* magnesium orthosilicate (P-3m1), under biaxial strain of -1.6% in the (0001) plane: rMS-RPBEl m_h* (harmonic average over directions) 3.485 m_0, ΔE vs. the undeformed cell 4.343 meV/atom, ⟨σ_∥⟩ (tension positive) -3.775 GPa
* Sr2ZrNi3Sb4 (P-4m2): MACE-MPA-0 (machine-learned potential) elastic tensor component C11 103.8 GPa, elastic tensor component C12 53.09 GPa, elastic tensor component C13 54.34 GPa, elastic tensor component C33 109.7 GPa, elastic tensor component C44 -6.69 GPa
* Rb3Nb2S11 (C2/c), at the lattice parameters of K3Nb2S11: DFT-LDA (remark: doubtful) m_h* (harmonic average over directions) 5.731 m_0
* MnNi2 (P21/m), +3% uniaxial strain along [100], other dimensions held: PBEsol+DMFT largest local d moment surviving at long times in the paramagnet 3.219 Bohr magnetons, largest instantaneous d-shell magnetic moment 3.457 Bohr magnetons
* Cu2SiSe3 (Cc): r²SCANh calculated minimum direct energy gap 1.401 eV
* NpSbTe (P4/nmm): PBEsol+SOC D(E) averaged from about 0.2 eV below to about 0.2 eV above E_F 2.095 states/eV per atom, largest local magnetic moment (spin contribution) 3.340 Bohr magnetons, maximum absolute m_orb over all atomic sites 3.440 Bohr magnetons
* LaErLi2Si2 (P-3m1), at the lattice parameters of LaErCu2Si2: r²SCAN D(E) averaged from about 0.2 eV below to about 0.2 eV above E_F 0.326 states/eV per atom, spin polarisation near the Fermi level -22.61 %, largest local magnetic moment (spin contribution) 2.998 Bohr magnetons
* W3ZrS7Te (P3m1), at 4 GPa: TM (remark: doubtful: the average over energy may be far from the value at the Fermi level itself, and can even change the other way) D(E) averaged from about 0.4 eV below to about 0.4 eV above E_F 0.156 states/eV per atom
* Ta2W3Al2 (R-3m): DFT-LDA mean atomic volume 15.7 Å³ per atom
* spinel CuRh2Se4, under biaxial strain of -0.75% in the (100) plane: GGA-PBEsol D(E) averaged from about 0.4 eV below to about 0.4 eV above E_F 0.440 states/eV per atom, ΔE vs. the undeformed cell 0.668 meV/atom, ⟨σ_∥⟩ (tension positive) -0.775 GPa
* Pb3MgSe4 (R-3m): PET-OMAD-S (machine-learned potential) E_f -0.69 eV/atom
* ordered Ti0.5Zr0.5N (C2/m), [010] axis strained uniaxially by -0.8%: PET-OMAD-S (machine-learned potential) mean atomic volume 10.5 Å³ per atom